First-principles data

Zr₁₀CrW (P1̄), +1.6% biaxial strain in the (001) plane | r2SCAN | strain component in the direction normal to (001) -1.660 %
Sc₂FeAlC (P4/mmm), at 6 GPa | PBEsol | volume per atom 14.1 A^3/atom
CaCePd₂As₂ (Pmma) | r2SCAN | D(E) averaged from about 0.4 eV below to about 0.4 eV above E_F 0.557 states/eV per atom | spin polarization ratio near the Fermi energy 39.87 % | largest single-site spin moment (m_max) 0.760 μ_B
Ca₅In₄Al (P4/mmm), on the lattice of Ca5Mg4Al | HSE06 | D(E) averaged from about 0.2 eV below to about 0.2 eV above E_F 0.390 states/eV per atom
LaTiAl₂O₆ (P3̄m1) | MACE-MPA-0 (machine-learned potential) (remark: without LO-TO splitting) | highest phonon wavenumber at q = 0 (without LO–TO splitting) 661 cm⁻¹
Ba₃ZrTiRuO₉ (Amm2) | PBEsol | D(E) averaged from about 0.4 eV below to about 0.4 eV above E_F 0.229 states/eV per atom | spin polarization ratio near the Fermi energy -13.62 % | largest single-site spin moment (m_max) 0.965 μ_B
AlB₂P₂Sb (P3m1) | PET-OMAD-S (machine-learned potential) | volume per atom 16.5 A^3/atom
Mn₂Rh₅Cu (I4/mmm), at 12 GPa | PBEsol (remark: not the ground state) | D(E) averaged from about 0.4 eV below to about 0.4 eV above E_F 1.191 states/eV per atom | largest single-site spin moment (m_max) 2.741 μ_B
AlB₅N₃P₃ (Cm) | PET-OMAD-S (machine-learned potential) | volume per atom 9.3 A^3/atom
wurtzite-stannite Cu₂ZnSiS₄, +3% uniaxial strain along [010] | PBEsol | electron effective mass m* 0.20 m_0
ScIn₂Al₂N₅ (R3m), R3m order with 20% unlike pairs | HSE06 | calculated energy gap 1.84 eV
Fe₆Ga₂Al (C2/m) | LDA | magnetic moment 1.50 μB per atom